Computed values

Calculations on a free-standing 0.75 nm thick (111) film of Mo3Al in Pm-3n (11 atomic layers, both faces Al-terminated) with r2SCAN (remark: this method missed its lab check on elements' work functions) yield an electron work function of 4.21 eV.